## NbMo2WSe8 in Pmm2
rSCAN results
remark: doubtful: it includes the strain energy of another functional's geometry
E_mix (ref. NbMo3Se8 and NbW3Se8, both Pmm2): -0.526 meV atom⁻¹